First-principles data

Sn7Ge2Si7 (P2), Ga substituting for Sn (site 4 of 5), 1 in 14 by DFT (LDA) -> near-Fermi-level density of states (DOS, window half-width ≈ 0.4 eV) 0.162 states/eV per atom
NiPdCu₄Si₂ (Cmmm, no. 65) by hybrid DFT (HSE06) -> theoretical band-gap energy 0.00 eV
BaCaSr₂Zn₂Bi₄ (Cm, no. 8) by hybrid DFT (HSE06) -> formation enthalpy -0.81 eV atom⁻¹
Cs₂AuCuTeSe (P1, no. 1) by vdW-DF-cx -> volume per atom 39.1 Å³ per atom
Fe₆CoSi (P4/mmm, no. 123), neutral vacancy on the Si sublattice, 32-atom supercell, referenced to the pure elements by r2SCAN+rVV10 (remark: doubtful: it includes the strain energy of another functional's geometry) -> defect formation enthalpy ΔHf 2.93 eV
Rb₂NaAs (10-10) surface (P6₃/mmc, no. 194), t_film = 9.3 Å by HSEsol -> EA 2.10 eV
HfTiN₂ (R-3m, no. 166), C dopant on a N site, substituted fraction x = 1/14 by hybrid DFT (HSE06) -> near-Fermi-level density of states (DOS, window half-width ≈ 0.4 eV) 0.302 states/eV per atom
In4GaP4As (I-4m2), (100) surface, 8.2 Å film by hybrid DFT (HSE06) -> ionization potential 5.50 eV